First-principles data

## Pb2TiSnO6 [P4/mmm]
GGA-PBEsol results
lattice constant a: 4.010 Å
c lattice constant: 7.967 Å
ρ: 8.774 g/cm^3
mean nearest-neighbour distance: 2.131 Å
minimum distance from Ti to its nearest neighbors: 1.916 Å
distance from Ti to its farthest first-shell neighbor: 2.005 Å

## PtCo2NiSi4 [Pm]
PET-OMat-S (machine-learned potential) results
remark: without LO-TO splitting
highest optical phonon frequency at Γ: 431 cm^-1